Simulation summary

K2AgSb (Cmcm) | r2SCAN+rVV10 | K 3p orbital occupancy per atom 6.0 | mean energy of the filled potassium 3p states measured from the valence band edge -14.55 eV | Ag 4d orbital occupancy per atom 9.9 | mean energy of the filled silver 4d states measured from the valence band edge -3.93 eV | Sb 5s orbital occupancy per atom 1.7 | mean energy of the filled antimony 5s states measured from the valence band edge -8.19 eV
Ti4NiPd (P4/mmm) | r2SCAN | Ti 3d orbital occupancy per atom 2.9 | titanium 3d band centre (filled states only, Fermi level at zero) -1.54 eV | Ni 3d orbital occupancy per atom 8.8 | nickel 3d band centre (filled states only, Fermi level at zero) -2.49 eV | Pd 4d orbital occupancy per atom 9.2 | palladium 4d band centre (filled states only, Fermi level at zero) -4.06 eV
ordered SrPt2In0.5Al1.5 (P-4m2) | r2SCAN | Al 3p orbital occupancy per atom 2.2 | aluminum 3p band centre (filled states only, Fermi level at zero) -3.30 eV
LaPd8Bi2 (Immm) | r2SCAN | La 5d orbital occupancy per atom 1.9 | lanthanum 5d band centre (filled states only, Fermi level at zero) -2.98 eV | La 4f orbital occupancy per atom 0.2 | lanthanum 4f band centre (filled states only, Fermi level at zero) -2.24 eV | Pd 4d orbital occupancy per atom 9.4 | palladium 4d band centre (filled states only, Fermi level at zero) -2.70 eV
ScHfRuGa (P4mm) | r2SCAN | Sc 3d orbital occupancy per atom 1.8 | scandium 3d band centre (filled states only, Fermi level at zero) -2.38 eV | Hf 5d orbital occupancy per atom 3.0 | hafnium 5d band centre (filled states only, Fermi level at zero) -2.80 eV | Ru 4d orbital occupancy per atom 7.4 | ruthenium 4d band centre (filled states only, Fermi level at zero) -2.77 eV
La3TaN4 (Pmn21) | r2SCAN | N 2p orbital occupancy per atom 4.0 | nitrogen 2p band centre (filled states only, Fermi level at zero) -4.04 eV
TmAu3Al7 (R-3c) | r2SCAN | Tm 5d orbital occupancy per atom 2.2 | thulium 5d band centre (filled states only, Fermi level at zero) -2.58 eV | Au 5d orbital occupancy per atom 9.5 | gold 5d band centre (filled states only, Fermi level at zero) -6.21 eV | Al 3p orbital occupancy per atom 2.3 | aluminum 3p band centre (filled states only, Fermi level at zero) -3.91 eV
Y6ZnTe2 (Pnma) | r2SCAN+rVV10 | Y 4d orbital occupancy per atom 2.2 | yttrium 4d band centre (filled states only, Fermi level at zero) -1.50 eV | Zn 3d orbital occupancy per atom 9.9 | zinc 3d band centre (filled states only, Fermi level at zero) -7.00 eV | Te 5s orbital occupancy per atom 1.6 | tellurium 5s band centre (filled states only, Fermi level at zero) -12.45 eV
HfRh6Sb (P4/mmm) | r2SCAN | Sb 5p orbital occupancy per atom 3.0 | antimony 5p band centre (filled states only, Fermi level at zero) -5.24 eV
Sc5Mg2Ir2In (P4/mbm) | r2SCAN | Sc 3d orbital occupancy per atom 1.9 | scandium 3d band centre (filled states only, Fermi level at zero) -1.85 eV | Ir 5d orbital occupancy per atom 8.2 | iridium 5d band centre (filled states only, Fermi level at zero) -2.89 eV | In 5s orbital occupancy per atom 1.3 | indium 5s band centre (filled states only, Fermi level at zero) -5.74 eV
K2CuSb (Cmcm) | r2SCAN+rVV10 | Sb 5p orbital occupancy per atom 4.6 | mean energy of the filled antimony 5p states measured from the valence band edge -1.38 eV
NaNp5S8 (I-4) | r2SCAN | Np 6d orbital occupancy per atom 1.9 | Np 5f orbital occupancy per atom 4.2 | mean energy of the filled neptunium 5f states measured from the valence band edge -0.51 eV | S 3p orbital occupancy per atom 4.6 | mean energy of the filled sulfur 3p states measured from the valence band edge -3.30 eV
ScRuB4 (Cmmm) | r2SCAN | Sc 3d orbital occupancy per atom 1.7 | scandium 3d band centre (filled states only, Fermi level at zero) -3.45 eV | Ru 4d orbital occupancy per atom 7.0 | ruthenium 4d band centre (filled states only, Fermi level at zero) -3.52 eV | B 2p orbital occupancy per atom 2.5 | boron 2p band centre (filled states only, Fermi level at zero) -5.03 eV
LaCoGe2 (Cmcm) | r2SCAN | La 5d orbital occupancy per atom 2.2 | lanthanum 5d band centre (filled states only, Fermi level at zero) -2.66 eV | La 4f orbital occupancy per atom 0.2 | lanthanum 4f band centre (filled states only, Fermi level at zero) -1.64 eV | Co 3d orbital occupancy per atom 7.9 | cobalt 3d band centre (filled states only, Fermi level at zero) -1.67 eV
lanthanum gallium garnet (Ia-3d) | r2SCAN | Ga 4p orbital occupancy per atom 0.7 | mean energy of the filled gallium 4p states measured from the valence band edge -2.98 eV | O 2p orbital occupancy per atom 4.9 | mean energy of the filled oxygen 2p states measured from the valence band edge -1.77 eV
C2H7O8P2Yb (P-1) | r2SCAN+rVV10 | Yb 5d orbital occupancy per atom 1.2 | mean energy of the filled ytterbium 5d states measured from the valence band edge -3.88 eV | Yb 4f orbital occupancy per atom 13 | mean energy of the filled ytterbium 4f states measured from the valence band edge -1.50 eV | H 1s orbital occupancy per atom 0.5 | mean energy of the filled hydrogen 1s states measured from the valence band edge -5.72 eV
Co3Mn3S8 (R-3m) | r2SCAN | Co 3d orbital occupancy per atom 7.6 | cobalt 3d band centre (filled states only, Fermi level at zero) -2.47 eV | Mn 3d orbital occupancy per atom 5.3 | manganese 3d band centre (filled states only, Fermi level at zero) -3.64 eV | S 3p orbital occupancy per atom 4.7 | sulfur 3p band centre (filled states only, Fermi level at zero) -4.38 eV
KAlSi3O8 (P-1) | r2SCAN | K 3p orbital occupancy per atom 6.0 | mean energy of the filled potassium 3p states measured from the valence band edge -10.85 eV | Al 3p orbital occupancy per atom 0.7 | mean energy of the filled aluminum 3p states measured from the valence band edge -3.33 eV | Si 3p orbital occupancy per atom 0.9 | mean energy of the filled silicon 3p states measured from the valence band edge -4.48 eV
K3ScSb2Se6 (C2/m) | r2SCAN+rVV10 | Se 4p orbital occupancy per atom 4.8 | mean energy of the filled selenium 4p states measured from the valence band edge -2.27 eV
LaCeBeN3 (P21/m) | r2SCAN | La 5d orbital occupancy per atom 1.4 | mean energy of the filled lanthanum 5d states measured from the valence band edge -2.19 eV | La 4f orbital occupancy per atom 0.2 | mean energy of the filled lanthanum 4f states measured from the valence band edge -1.34 eV | Ce 5d orbital occupancy per atom 1.7 | mean energy of the filled cerium 5d states measured from the valence band edge -2.25 eV
SnV2WO8 (Cmmm) | r2SCAN+U | W 5d orbital occupancy per atom 2.9 | mean energy of the filled tungsten 5d states measured from the valence band edge -6.38 eV | O 2p orbital occupancy per atom 5.0 | mean energy of the filled oxygen 2p states measured from the valence band edge -4.46 eV
ilmenite-type sodium metaniobate | r2SCAN | Nb 4d orbital occupancy per atom 2.5 | mean energy of the filled niobium 4d states measured from the valence band edge -2.98 eV | O 2p orbital occupancy per atom 4.9 | mean energy of the filled oxygen 2p states measured from the valence band edge -1.57 eV
Ba2Ag5Al4Ge (Amm2) | r2SCAN | Ba 5p orbital occupancy per atom 6.0 | barium 5p band centre (filled states only, Fermi level at zero) -14.04 eV | Ag 4d orbital occupancy per atom 9.8 | silver 4d band centre (filled states only, Fermi level at zero) -5.45 eV | Al 3p orbital occupancy per atom 2.7 | aluminum 3p band centre (filled states only, Fermi level at zero) -3.21 eV
Y2RhIrGa4 (Amm2) | r2SCAN | Ga 4s orbital occupancy per atom 1.1 | gallium 4s band centre (filled states only, Fermi level at zero) -6.78 eV | Ga 4p orbital occupancy per atom 2.2 | gallium 4p band centre (filled states only, Fermi level at zero) -3.02 eV
Rb2MnMoN4 (C2) | r2SCAN | N 2p orbital occupancy per atom 4.1 | nitrogen 2p band centre (filled states only, Fermi level at zero) -3.80 eV
Sr3CdIrO6 (R-3c) | r2SCAN | Cd 4d orbital occupancy per atom 9.9 | mean energy of the filled cadmium 4d states measured from the valence band edge -8.29 eV | Ir 5d orbital occupancy per atom 6.7 | mean energy of the filled iridium 5d states measured from the valence band edge -3.57 eV | O 2p orbital occupancy per atom 5.2 | mean energy of the filled oxygen 2p states measured from the valence band edge -3.56 eV
La5Mg4Al (P4/mmm) | r2SCAN | La 5d orbital occupancy per atom 2.6 | lanthanum 5d band centre (filled states only, Fermi level at zero) -1.21 eV | La 4f orbital occupancy per atom 0.1 | lanthanum 4f band centre (filled states only, Fermi level at zero) -0.71 eV | Al 3p orbital occupancy per atom 2.0 | aluminum 3p band centre (filled states only, Fermi level at zero) -1.48 eV
C6H16Cl6HfN2S2 (P21/c) | r2SCAN+rVV10 | N 2p orbital occupancy per atom 2.6 | mean energy of the filled nitrogen 2p states measured from the valence band edge -4.71 eV | H 1s orbital occupancy per atom 0.6 | mean energy of the filled hydrogen 1s states measured from the valence band edge -4.76 eV | Hf 5d orbital occupancy per atom 2.0 | mean energy of the filled hafnium 5d states measured from the valence band edge -2.08 eV
K5In3F14 (P4/mnc) | r2SCAN | F 2p orbital occupancy per atom 5.7 | mean energy of the filled fluorine 2p states measured from the valence band edge -1.02 eV
Nb2Co3Ir3 (P-6m2) | r2SCAN | Nb 4d orbital occupancy per atom 4.3 | niobium 4d band centre (filled states only, Fermi level at zero) -3.11 eV | Co 3d orbital occupancy per atom 7.7 | cobalt 3d band centre (filled states only, Fermi level at zero) -2.26 eV | Ir 5d orbital occupancy per atom 7.9 | iridium 5d band centre (filled states only, Fermi level at zero) -3.54 eV
Mn2C (P-31m) | r2SCAN | Mn 3d orbital occupancy per atom 5.6 | manganese 3d band centre (filled states only, Fermi level at zero) -2.47 eV | C 2p orbital occupancy per atom 3.5 | carbon 2p band centre (filled states only, Fermi level at zero) -5.00 eV
Sr3CaF8 (I4/mmm) | r2SCAN | F 2p orbital occupancy per atom 5.8 | mean energy of the filled fluorine 2p states measured from the valence band edge -0.87 eV